First-principles data

GdBrF (P63mc, no. 186) | r²SCAN+rVV10 fit to orders, Monte Carlo | magnetic transition temperature from a fit to the energies of spin configurations: 253 K